Task: estimate the r2SCAN molecular dynamics result for the recoil ejection of HfBr from the surface of amorphous HfO2 with 6.7 OH per nm², then modified (OH replaced by Br: 1.7 per nm²) (kick along the outward normal to the group HfBr as a whole, which has 5 Hf-O bonds to the surface and whose Hf lies 2.58 Å below the highest atom, 1.19 nm² cell at 0 K, one trajectory after a recoil of 16.45 eV, the departing fragment being the kicked atoms with any ligands that hung on them, less any that have broken away) (remark: may be off, as the trajectory didn't conserve energy well; a learned potential made the glass).
Answer: force pulling the departing fragment back at t = 14.8 fs 5.67 eV/Å, force pulling the departing fragment back at t = 31.3 fs 7.36 eV/Å, force pulling the departing fragment back at t = 50.8 fs 6.81 eV/Å, force pulling the departing fragment back at t = 73.3 fs 3.58 eV/Å, force pulling the departing fragment back at t = 101.78 fs 1.39 eV/Å and force pulling the departing fragment back at t = 133.28 fs 2.00 eV/Å

Task: estimate the r2SCAN molecular dynamics result for the recoil ejection of MoO4 from the surface of monolayer of MoS2, then modified (S replaced by 2 O: 11.5 per nm²) (kick along the outward normal to the group MoO4 as a whole with ligands that it shared with its neighbours, which has 2 Mo-O and 3 O-Mo bonds to the surface and whose Mo lies 1.85 Å below the highest atom, 1.40 nm² cell at 0 K, one trajectory after a recoil of 24.06 eV, the departing fragment being the kicked atoms with any ligands that hung on them, less any that have broken away).
Answer: force pulling the departing fragment back at t = 190.41 fs 0.97 eV/Å and force pulling the departing fragment back at t = 215.84 fs 1.34 eV/Å

Q: What does r2SCAN molecular dynamics give for the recoil ejection of W from the surface of initially bare W(110), then modified (added H: 21.2 per nm²) (kick along the outward normal to the W atom, which has 10 W-W and 4 W-H bonds to the surface and lies 1.21 Å below the highest atom, 0.85 nm² cell at 0 K, one trajectory after a recoil of 10.82 eV, the departing fragment being the kicked atoms with any ligands that hung on them, less any that have broken away)?
A: The force pulling the departing fragment back at t = 216.29 fs is 0.74 eV/Å, the force pulling the departing fragment back at t = 308.64 fs is -0.30 eV/Å, the force pulling the departing fragment back at t = 387.36 fs is -0.47 eV/Å and the force pulling the departing fragment back at t = 468.47 fs is -0.93 eV/Å.

Task: estimate the r2SCAN molecular dynamics result for the recoil ejection of AlO from the surface of initially bare Al(110), then modified (added O: 1.1 per nm²) (kick along the outward normal to the group AlO as a whole with ligands that it shared with its neighbours, which has 6 Al-Al and 2 O-Al bonds to the surface and whose Al lies 0.43 Å below the highest atom, 0.90 nm² cell at 0 K, one trajectory after a recoil of 6.105 eV, the departing fragment being the kicked atoms with any ligands that hung on them, less any that have broken away).
Answer: force pulling the departing fragment back at t = 9.97 fs 2.54 eV/Å, force pulling the departing fragment back at t = 20.9 fs 2.60 eV/Å, force pulling the departing fragment back at t = 34.32 fs 2.15 eV/Å, force pulling the departing fragment back at t = 50.14 fs -2.37 eV/Å, force pulling the departing fragment back at t = 64.28 fs 2.14 eV/Å and force pulling the departing fragment back at t = 80.74 fs 2.62 eV/Å